Computed values

Compound	Case	Method	Remark	Result
the reaction CH3CH2OH* → CH3CH2O* + H* on Mo(110) precovered with 1.8 CH2CHCHCH2 per nm²	1.12 nm² cell	optB88-vdW//rev-vdW-DF2	the same calculation in rev-vdW-DF2 missed its lab check on clean surfaces' barriers; the layer has a lower arrangement that the search missed	ETS − EIS, with the adsorbed reactant as initial state 0.30 eV; reverse barrier height, Eb,rev, from products at infinite separation on the surface 1.98 eV; difference in gas-referenced transition-state energy between the covered and clean surfaces (covered − clean) 0.10 eV
Ru(acac)3* → Ru(acac)2* + acac* on C₂H₅-modified Ru(0001) (C₂H₅ coverage 3.1 nm⁻²)	1.59 nm² cell, acac: acetylacetonate	optB88-vdW//rev-vdW-DF2	the same calculation in rev-vdW-DF2 missed its lab check on clean surfaces' barriers; a lower path may have been missed; only an estimate, as no saddle converged	ETS − EIS, with the adsorbed reactant as initial state 1.29 eV
*Ir(CH₂CHCH₂)₃ → *Ir(CH₂CHCH₂)₂(CH₂CCH₂) + *H on CH₂CHCH₂*-precovered Ir(211), 2.2 CH₂CHCH₂* nm⁻²	surface cell area 1.82 nm²	RPBE//rev-vdW-DF2	the reactant is unbound in this method, so this means little	ETS − EIS, with the adsorbed reactant as initial state 0.94 eV
elementary step AlHI* → AlH* + I* on the Al/Cu-terminated θ-CuAl₂(101) surface	-	r2SCAN+rVV10//rev-vdW-DF2	the same calculation in rev-vdW-DF2 missed its lab check	ETS − EIS, with the adsorbed reactant as initial state 0.17 eV
dissociation of adsorbed Rh(CH₂CHCH₂)(CO)₂ to adsorbed Rh(CO)₂ and CH₂CHCH₂ on the Rh(111) surface with CO preadsorbed at a coverage of 7.9 nm⁻²	surface cell area 1.01 nm²	r2SCAN+rVV10//rev-vdW-DF2	the same calculation in rev-vdW-DF2 missed its lab check on clean surfaces' barriers; the barrier may be too high, as the path starts above the reactants' lowest state; the energy of spin polarization is rev-vdW-DF2's; the layer rearranges into a higher form than its reference, and a lower one may exist; a lower path may have been missed; the slab's lower magnetic state isn't used	ETS − EIS, with the adsorbed reactant as initial state 2.62 eV; apparent activation energy relative to the gas-phase reactant -0.21 eV
reaction Al(CH₃CH(CH₂)CH₃)3I* → Al(CH₃CH(CH₂)CH₃)3* + I* on Al/Cu-terminated η2-CuAl(001) (axes b < c < a)	-	RPBE//rev-vdW-DF2	-	ETS − EIS, with the adsorbed reactant as initial state 0.28 eV
SiH₂I₂(ads) → SiHI₂(ads) + H(ads) on tetragonal MoSi₂(110) (Mo/Si termination)	-	r2SCAN+rVV10//rev-vdW-DF2	the same calculation in rev-vdW-DF2 missed its lab check; it probably has a faster way to split	ETS − EIS, with the adsorbed reactant as initial state 0.60 eV; apparent activation energy relative to the gas-phase reactant -2.16 eV